Simulation summary

r2SCAN gives an O atom (bonded to 4 Zn; 3.57 Å from the defect) at an O vacancy with one H 3.1 Å away (charge -1; as H on metal; the missing O was bonded to 1 In, 1 Ga and 2 Zn; the metals nearest to the vacant site are In at 1.7 Å, In at 2.1 Å, Zn at 2.2 Å, Ga at 2.7 Å and Zn at 3.2 Å) in amorphous In-Ga-Zn-O (In:Ga:Zn = 1:1:2) (remark: not checked against measurements; a learned potential made the glass; metals trap two of the electrons, and in HSE06 such forms are almost never as stable as charge +1; includes a lasting rearrangement of the glass; without the cell's charged background, about 0.2 eV higher per unit of positive charge; with the core hole its sign may differ) an initial-state O 1s binding-energy shift (relative to its element's mean in the defect-free film) of -0.26 eV and an initial-state O 1s binding-energy shift (relative to the same atom without the defect) of -0.13 eV.

rev-vdW-DF2 predicts that the band of the Si-O stretch of OH bonded to Si (mixed with the motion of the slab's own bonds; bend of OH bonded to Si; the higher in wavenumber of 2 such; one mode per cell) at the reacting site after the step O-HfI3* + H → O-HfI2* + HI (earlier: HfI4 binds at O-H and loses I as HI) on Q³ α-cristobalite SiO2(101) surface (4.9 SiOH nm⁻²) (supercell cross-section 1.6 nm²) (remark: such values missed their lab check in r2SCAN+rVV10; the product may have lower forms) has a harmonic wavenumber of 940 cm-1.

r2SCAN+rVV10 gives one P atom adsorbed on bare NiSi(010) (Pnma, b < a and b < c) (remark: this method missed its lab check on barriers; probably depends on the cell's size; the thin slab distorts; the surface is metastable, as it has a lower form) a hopping diffusion barrier in the easiest direction of 0.895 eV and a hopping diffusion barrier in the second easiest direction of 1.387 eV.

optB86b-vdW on r2SCAN geometries predicts that La migration by the vacancy mechanism in TiSi2 [Cmcm] (on Si's site, paired with a vacancy of Si, axes a < c < b) (remark: not checked against measurements) has a solute-vacancy binding energy (positive if they attract) of 2.49 eV.